| compound | case | theory | QTAIM charge of the Fe atom with the defect in the +3 charge state [e] | QTAIM charge of the Fe atom with the defect in the +2 charge state [e] | QTAIM charge of the Fe atom with the defect in the +1 charge state [e] | QTAIM charge of the Fe atom with the defect in the 0 charge state [e] |
|---|---|---|---|---|---|---|
| CdI2-type hafnium(IV) sulfide | Fe at an interstitial site | r2SCAN+rVV10 | 1.37 | 1.18 | 0.95 | 0.68 |